Calculations on Nb at the Σ3 (111)[1-10] symmetric tilt grain boundary of bcc Mo (1 solute atom per 0.69 nm²) with r2SCAN (remark: not checked against measurements) yield a free-surface segregation energy from a substitutional site in bulk Mo (negative if bound) (solute at its most stable site on either fracture surface) of -0.12 eV.